Q: What does r2SCAN+rVV10 give for ClFIn2 (P21/m)?
A: The electric field gradient V_zz at Cl is -2.78 ×10²¹ V/m², the EFG asymmetry (Cl) is 0.03, the Cl quadrupolar coupling constant C_Q (absolute value) is 5.48 MHz, the position of the highest-frequency peak in the chlorine NQR spectrum is 2.74 MHz, the electric field gradient V_zz at F is -1.50 ×10²¹ V/m² and the EFG asymmetry (F) is 0.88.

Q: What does r²SCAN give for thiospinel Co2S4Zn?
A: The electric field gradient V_zz at Zn is 0.00 ×10²¹ V/m², the electric field gradient V_zz at Co is -2.55 ×10²¹ V/m², the EFG asymmetry (Co) is 0.00, the Co quadrupolar coupling constant C_Q (absolute value) is 25.9 MHz, the position of the highest-frequency peak in the cobalt NQR spectrum is 5.56 MHz and the electric field gradient V_zz at S is 1.38 ×10²¹ V/m².